Formula; System; Method; Remark; Quadrupole coupling C_Q of ¹¹⁵In [MHz]
low-density amorphous InGaZnO₄ (5.24 g/cm³); In atom (bonded to 5 O at 2.04 to 2.64 Å), defect-free, melt-quenched sample 4; r2SCAN with semicore states; "such values missed their lab check, which had only other elements; a learned potential made the glass"; -280